r2SCAN predicts that Au-197 Mossbauer data on V3PdAu [I4mm, No. 107] has a gold quadrupole splitting Δ of -1.30 mm/s, a zz component of the Au electric-field-gradient tensor in its principal axis system of -12.3 ×10²¹ V/m² and an asymmetry parameter η of the Au EFG tensor of 0.00.
r2SCAN predicts that Ir-193 Mossbauer data on NaBaIr [R-3m, No. 166] has an iridium quadrupole splitting Δ of 3.25 mm/s, a zz component of the Ir electric-field-gradient tensor in its principal axis system of 21.1 ×10²¹ V/m² and an asymmetry parameter η of the Ir EFG tensor of 0.00.
r²SCAN+rVV10 predicts that Ir-193 Mossbauer data on PtIrS4 [C2/m, No. 12] has an iridium quadrupole splitting Δ of 1.99 mm/s, a zz component of the Ir electric-field-gradient tensor in its principal axis system of 12.8 ×10²¹ V/m² and an asymmetry parameter η of the Ir EFG tensor of 0.11.
r2SCAN predicts that the 197Au Mössbauer spectrum of Ca3Au2Sn [P4/mmm] has a gold quadrupole splitting Δ of 0.85 mm/s, a zz component of the Au electric-field-gradient tensor in its principal axis system of 7.99 ×10²¹ V/m² and an asymmetry parameter η of the Au EFG tensor of 0.00.
r2SCAN gives the 193Ir Mössbauer spectrum of Y2Ir3Ge [P63/mmc] an iridium quadrupole splitting Δ of -3.62 mm/s, a zz component of the Ir electric-field-gradient tensor in its principal axis system of -21.3 ×10²¹ V/m² and an asymmetry parameter η of the Ir EFG tensor of 0.80.
r2SCAN gives Au-197 Mossbauer data on Tb5Au2Bi [I4/mcm, No. 140] a gold quadrupole splitting Δ of -1.83 mm/s, a zz component of the Au electric-field-gradient tensor in its principal axis system of -16.0 ×10²¹ V/m² and an asymmetry parameter η of the Au EFG tensor of 0.70.
r2SCAN predicts that Ir-193 Mossbauer data on CeIrSi2 [Cmcm, No. 63] has an iridium quadrupole splitting Δ of -0.65 mm/s, a zz component of the Ir electric-field-gradient tensor in its principal axis system of -3.80 ×10²¹ V/m² and an asymmetry parameter η of the Ir EFG tensor of 0.85.
r2SCAN gives Au-197 Mossbauer data on Ca2AuAl7 [P-4m2, No. 115] a gold quadrupole splitting Δ of -1.13 mm/s, a zz component of the Au electric-field-gradient tensor in its principal axis system of -10.7 ×10²¹ V/m² and an asymmetry parameter η of the Au EFG tensor of 0.00.
r2SCAN gives Au-197 Mossbauer data on Ta2CuAu [Pmm2, No. 25] a gold quadrupole splitting Δ of 1.01 mm/s, a zz component of the Au electric-field-gradient tensor in its principal axis system of 9.38 ×10²¹ V/m² and an asymmetry parameter η of the Au EFG tensor of 0.29.
r2SCAN gives Ir-193 Mossbauer data on Y2IrAl4Ge2 [I4/mmm, No. 139] an iridium quadrupole splitting Δ of 2.10 mm/s, a zz component of the Ir electric-field-gradient tensor in its principal axis system of 13.6 ×10²¹ V/m² and an asymmetry parameter η of the Ir EFG tensor of 0.00.
r2SCAN predicts that Ir-193 Mossbauer data on TiNiRuIr [Pmmm, No. 47] has an iridium quadrupole splitting Δ of 1.46 mm/s, a zz component of the Ir electric-field-gradient tensor in its principal axis system of 8.49 ×10²¹ V/m² and an asymmetry parameter η of the Ir EFG tensor of 0.87.
r2SCAN predicts that Ir-193 Mossbauer data on Y2Ir2Cu [C2/c, No. 15] has an iridium quadrupole splitting Δ of -5.82 mm/s, a zz component of the Ir electric-field-gradient tensor in its principal axis system of -36.0 ×10²¹ V/m² and an asymmetry parameter η of the Ir EFG tensor of 0.55.
r2SCAN gives Au-197 Mossbauer data on Ca4Ag3Au2 [P-3m1, No. 164] a gold quadrupole splitting Δ of -1.46 mm/s, a zz component of the Au electric-field-gradient tensor in its principal axis system of -13.8 ×10²¹ V/m² and an asymmetry parameter η of the Au EFG tensor of 0.00.
r2SCAN predicts that Au-197 Mossbauer data on Fe2PtAu [P4/mmm, No. 123] has a gold quadrupole splitting Δ of 0.09 mm/s, a zz component of the Au electric-field-gradient tensor in its principal axis system of 0.85 ×10²¹ V/m² and an asymmetry parameter η of the Au EFG tensor of 0.00.
r2SCAN predicts that Ir-193 Mossbauer data on La3Mg3IrIn2 [P-62m, No. 189] has an iridium quadrupole splitting Δ of -8.04 mm/s, a zz component of the Ir electric-field-gradient tensor in its principal axis system of -52.2 ×10²¹ V/m² and an asymmetry parameter η of the Ir EFG tensor of 0.00.
r2SCAN predicts that Ir-193 Mossbauer data on PdIrTe3 [Cmc2_1, No. 36] has an iridium quadrupole splitting Δ of -0.97 mm/s, a zz component of the Ir electric-field-gradient tensor in its principal axis system of -5.66 ×10²¹ V/m² and an asymmetry parameter η of the Ir EFG tensor of 0.84.
r2SCAN predicts that the 197Au Mössbauer spectrum of LaMnAuGe2 [I-4m2] has a gold quadrupole splitting Δ of 0.02 mm/s, a zz component of the Au electric-field-gradient tensor in its principal axis system of 0.23 ×10²¹ V/m² and an asymmetry parameter η of the Au EFG tensor of 0.00.
r²SCAN+rVV10 predicts that Au-197 Mossbauer data on Ac3AuSiS7 [P6_3, No. 173] has a gold quadrupole splitting Δ of 3.79 mm/s, a zz component of the Au electric-field-gradient tensor in its principal axis system of 35.7 ×10²¹ V/m² and an asymmetry parameter η of the Au EFG tensor of 0.00.
r2SCAN gives the 193Ir Mössbauer spectrum of Ba5IrAu2 [C2/c] an iridium quadrupole splitting Δ of 0.86 mm/s, a zz component of the Ir electric-field-gradient tensor in its principal axis system of 5.45 ×10²¹ V/m² and an asymmetry parameter η of the Ir EFG tensor of 0.40.
r2SCAN predicts that Ir-193 Mossbauer data on LaIrAuGe2 [P4/nmm, No. 129] has an iridium quadrupole splitting Δ of 0.24 mm/s, a zz component of the Ir electric-field-gradient tensor in its principal axis system of 1.57 ×10²¹ V/m² and an asymmetry parameter η of the Ir EFG tensor of 0.00.
r2SCAN predicts that Ir-193 Mossbauer data on BaIrCuGa2 [P4/mmm, No. 123] has an iridium quadrupole splitting Δ of -0.84 mm/s, a zz component of the Ir electric-field-gradient tensor in its principal axis system of -5.42 ×10²¹ V/m² and an asymmetry parameter η of the Ir EFG tensor of 0.00.
r2SCAN predicts that Au-197 Mossbauer data on Cu4AuZn [P6/mmm, No. 191] has a gold quadrupole splitting Δ of -0.85 mm/s, a zz component of the Au electric-field-gradient tensor in its principal axis system of -7.97 ×10²¹ V/m² and an asymmetry parameter η of the Au EFG tensor of 0.00.
r2SCAN predicts that Au-197 Mossbauer data on NiAuSn4 [P2_1/c, No. 14] has a gold quadrupole splitting Δ of 2.46 mm/s, a zz component of the Au electric-field-gradient tensor in its principal axis system of 22.6 ×10²¹ V/m² and an asymmetry parameter η of the Au EFG tensor of 0.39.
r2SCAN gives the 197Au Mössbauer spectrum of Ta3Nb4Au2 [C2/m] a gold quadrupole splitting Δ of 1.24 mm/s, a zz component of the Au electric-field-gradient tensor in its principal axis system of 11.5 ×10²¹ V/m² and an asymmetry parameter η of the Au EFG tensor of 0.35.
r2SCAN gives the 193Ir Mössbauer spectrum of WNiIr [Imm2] an iridium quadrupole splitting Δ of 1.63 mm/s, a zz component of the Ir electric-field-gradient tensor in its principal axis system of 10.5 ×10²¹ V/m² and an asymmetry parameter η of the Ir EFG tensor of 0.23.
r2SCAN predicts that Au-197 Mossbauer data on Hf2WAu [P4/mmm, No. 123] has a gold quadrupole splitting Δ of -2.39 mm/s, a zz component of the Au electric-field-gradient tensor in its principal axis system of -22.5 ×10²¹ V/m² and an asymmetry parameter η of the Au EFG tensor of 0.00.
r2SCAN gives the 193Ir Mössbauer spectrum of ThIr2 [Fd-3m] an iridium quadrupole splitting Δ of -3.36 mm/s, a zz component of the Ir electric-field-gradient tensor in its principal axis system of -21.8 ×10²¹ V/m² and an asymmetry parameter η of the Ir EFG tensor of 0.00.
r2SCAN predicts that the 197Au Mössbauer spectrum of LaAgAu [Pmma] has a gold quadrupole splitting Δ of 3.57 mm/s, a zz component of the Au electric-field-gradient tensor in its principal axis system of 33.7 ×10²¹ V/m² and an asymmetry parameter η of the Au EFG tensor of 0.04.
r²SCAN+rVV10 gives Ir-193 Mossbauer data on ordered La3IrTe0.5Se1.5 [C2/m, No. 12] an iridium quadrupole splitting Δ of 3.28 mm/s, a zz component of the Ir electric-field-gradient tensor in its principal axis system of 19.7 ×10²¹ V/m² and an asymmetry parameter η of the Ir EFG tensor of 0.71.
r2SCAN gives Ir-193 Mossbauer data on ZrIrPdCu [Pmmm, No. 47] an iridium quadrupole splitting Δ of -3.45 mm/s, a zz component of the Ir electric-field-gradient tensor in its principal axis system of -21.4 ×10²¹ V/m² and an asymmetry parameter η of the Ir EFG tensor of 0.54.
r²SCAN+rVV10 gives Ir-193 Mossbauer data on Ca2NiIr [R3m, No. 160] an iridium quadrupole splitting Δ of 1.39 mm/s, a zz component of the Ir electric-field-gradient tensor in its principal axis system of 8.98 ×10²¹ V/m² and an asymmetry parameter η of the Ir EFG tensor of 0.00.
r2SCAN predicts that Au-197 Mossbauer data on YAu3F12 [R-3c, No. 167] has a gold quadrupole splitting Δ of -2.20 mm/s, a zz component of the Au electric-field-gradient tensor in its principal axis system of -20.7 ×10²¹ V/m² and an asymmetry parameter η of the Au EFG tensor of 0.14.